Calculations on MgCd$_{3}$Zn$_{2}$S$_{6}$ (space group Cm, monoclinic) with hybrid DFT (HSE06) yield a theoretical direct band gap of 2.704 eV. As measured, unstrained Ga0.5In0.5P (alloy, F-43m) has a band gap of 1.9 eV (298 K, direct, random alloy (disordered Ga/In)). Calculations on InGaP2 (space group P3m1) (-0.75% biaxial strain in the (0001) plane) with hybrid DFT (HSE06) yield a theoretical direct band gap of 1.524 eV. With DD-PBE0, we obtain for PbTaNbV$_{2}$O$_{11}$ (space group R3m, rhombohedral) a theoretical direct band gap of 4.117 eV. With hybrid DFT (HSE06), we obtain for KVCl$_{6}$ (space group F$\bar{4}$3m, cubic) (-2% uniaxial strain along [111]) a theoretical direct band gap of 1.999 eV, an E$_{strained}$ − E$_{unstrained}$ of 0.330 meV/atom and an applied uniaxial stress (σ > 0 for tension) of -0.159 GPa. Calculations on Mg$_{2}$SSe (space group I4$_{1}$/amd, tetragonal) with DFT-LDA yield a theoretical direct band gap of 2.086 eV. With rev-vdW-DF2, we obtain for Ag2PtF6 (space group P-3m1) a theoretical direct band gap of 1.951 eV. Calculations on AgRbK$_{2}$Cl$_{4}$ (space group P2/m, monoclinic) with hybrid DFT (HSE06) yield a theoretical direct band gap of 4.638 eV and a median optical excitation energy of 11.40 eV. Calculations on kesterite-type Cu$_{2}$ZnSnS$_{4}$ (at 4 GPa) with hybrid DFT (HSE06) yield a theoretical direct band gap of 1.608 eV and a hole effective mass (harmonic mean over directions) of 0.428 m₀. Calculations on wurtzite MgS with hybrid DFT (HSE06) yield a theoretical direct band gap of 4.526 eV and an E − E$_{ZB}$ of -9.66 meV/atom. With hybrid DFT (HSE06), we obtain for LiTaS$_{3}$ (space group Pnma, orthorhombic) a theoretical direct band gap of 0.956 eV. Calculations on RbTe (space group P$\bar{6}$2m, hexagonal) with hybrid DFT (HSE06) yield a theoretical direct band gap of 1.794 eV and a hole effective mass (harmonic mean over directions) of 1.311 m₀. Experiment gives unstrained ZnSnO3 (R3c) a band gap of 3.4 eV. Calculations on LiNbO3-type ZnSnO$_{3}$ (space group R3c, rhombohedral) (+2.4% uniaxial strain along [1-100]) with GLLB-SC yield a theoretical direct band gap of 3.117 eV. In experiments on unstrained GeSe2 (P21/c), the band gap is 2.5 eV (crystalline). Calculations on GeSe$_{2}$ (space group I$\bar{4}$2d, tetragonal) (-1.5% biaxial strain in the (110) plane) with DFT-LDA (remark: doubtful: it relaxed to a cell whose proportions differ from the given one's by over 8%) yield a theoretical direct band gap of 1.599 eV. Calculations on a free-standing 2D crystal of InB$_{3}$N$_{2}$P$_{2}$ with GW (G₀W₀@r²SCAN) yield a theoretical direct band gap of 3.007 eV. Calculations on CO$_{2}$ (space group P4$_{2}$/mnm, tetragonal) with GW (G₀W₀@r²SCAN) yield a theoretical direct band gap of 11.21 eV. Experimentally, As2Te3 (monoclinic, C2/m) has a band gap of 1.0 eV (0 K). With HSE06+D3, we obtain for beta-As$_{2}$Te$_{3}$ a theoretical direct band gap of 0.417 eV.